Simulation summary

- loss of one Cl atom from adsorbed RuCl4 to the Ru(0001) surface, leaving RuCl3* and Cl*, at a CH3 precoverage of 5.9 per nm², lateral cell area: 1.02 nm²: r²SCAN+rVV10//rev-vdW-DF2 (remark: the same calculation in rev-vdW-DF2 missed its lab check on clean surfaces' barriers; the saddle has no imaginary mode on a rigid slab; the layer rearranges into a higher form than its reference, and a lower one may exist; may be bound too weakly, as this method favours another spin) activation energy from the adsorbed reactant 0.22 eV, apparent activation barrier, referenced to the gas-phase reactant -4.41 eV, change in transition-state energy from the clean surface, with both energies relative to the gas 2.02 eV
- Si-N bond cleavage in Si(NHSiH3)2(OH)-NHSiH3 (silicon nitride cluster model) by CH3COOH in water, 3 additional explicit water molecules, 1 M etchant, associative mechanism: ωB97M-V/SMD//B3LYP-D4 (remark: this method missed its lab check; the change with temperature is unreliable; ωB97M-V's Si-N barriers are far below those from measured etch rates) activation free energy at 80 °C (largest rise from the reactants or any earlier minimum) 66.0 kJ/mol, log10 of the per-bond transition state theory rate in s⁻¹ at 80 °C in 1 M etchant 3.1